| Crystal | Symmetry | Method | Mean linear thermal expansion at 300 K by PBEsol [10⁻⁶/K] | Mean linear thermal expansion from 300 to 1000 K by PBEsol [10⁻⁶/K] | Mean Grüneisen parameter at 300 K by PBEsol | Thermal pressure coefficient at 300 K by PBEsol [MPa/K] |
|---|---|---|---|---|---|---|
| cubic La3PbC | Pm-3m | PBEsol, quasi-harmonic to first order | 6.0 | 6.2 | 0.78 | 1.15 |
| Ni6Al2B | Fm-3m | PBEsol, quasi-harmonic to first order | 9.9 | 11.0 | 1.77 | 5.96 |